Calculated properties

At the HSE06 level, the (010) surface plane of ZrNb2C3 [Immm] (6.8 Å thick) (remark: doubtful) shows a workfunction of 3.30 eV.
According to PBEsol, the (001) surface plane of Lu2Te3 [Fddd] (12.6 Å thick) has an electron affinity of 4.04 eV.